First-principles data

rev-vdW-DF2 gives the band of the wag of CH2 bonded to C and N (one mode per cell) at the reacting site after the step (O)2Hf(NEtMe)2* + H2O → (O)2Hf(NEtMe)(OH)* + HNEtMe (earlier: Hf(NEtMe)4 binds at O-H and loses NEtMe as HNEtMe, then the grafted group loses NEtMe as HNEtMe to another O-H) on amorphous SiO2 with 4.1 OH per nm² (1.5 nm² cell) (remark: not checked against measurements; one small patch, and a learned potential made the glass; the product may have lower forms) an I_IR per cell (E ⊥ surface) of 0.1 km/mol.